Formula  Symmetry  Case  Theory  Remark  Result
tetragonal MoCr4  #87  -  DFT (LDA)  -  density of states within about 0.2 eV of the Fermi level 0.770 states/eV per atom
tetragonal Ba2SrMg(110) surface  #123  thickness t = 12.2 Å  MS0  doubtful  density of states within about 0.2 eV of the Fermi level 1.180 states/eV per atom
tetragonal Zr4CuAs  #124  Pd_Cu center, on 1 of 4 sublattice sites  DFT-PBEsol  -  substitution energy -1.04 eV
MoP2  Cmc21  Ce substituting for Mo, 1 in 12  PET-OMat-S (machine-learned potential)  -  substitution energy 1.22 eV
triclinic FeCo4Pd3B8  #1  -  DFT-HSE06  -  volume 8.5 Å³/atom
rhombohedral Nb3Mo4  #160  V_Nb× center (site 2 of 3), molybdenum-rich, 28 atoms/cell  SevenNet-l3i5 (machine-learned potential)  -  defect formation energy 2.35 eV
orthorhombic NaAuO2(100) surface  #63  thickness t = 5.4 Å  DFT-HSE06  -  ionization energy 5.42 eV
trigonal NbWS3Se  #156  P_Se center (site 1 of 2), x_P = 25%  DFT-r2SCAN  -  density of states within about 0.4 eV of the Fermi level 0.462 states/eV per atom
tetragonal Zr2Ir(101) surface  #140  thickness t = 4.3 Å  DFT-PBEsol  -  work function 3.69 eV
orthorhombic ScPd(001) surface  #63  thickness t = 8.9 Å  DFT-PBEsol  -  work function 3.92 eV
monoclinic HfTa2TiSe8  #8  -  mBEEF  -  density of states within about 0.4 eV of the Fermi level 0.385 states/eV per atom
tetragonal FePdAl2(110) surface  #123  thickness t = 4.1 Å  DFT-r2SCAN  -  net moment 0.64 μB/atom